RbAgNi2F6 (P4/mmm) / r2SCAN+U / formation energy -2.24 eV/atom
MnW₄B₅ (Cmcm, orthorhombic) / r2SCAN meta-GGA / formation energy -0.38 eV/atom
K₂P₄O₁₁ (C2, monoclinic) / r2SCAN meta-GGA / formation energy -2.31 eV/atom
CaAc2S4 (Pbam) / r2SCAN meta-GGA / formation energy -2.45 eV/atom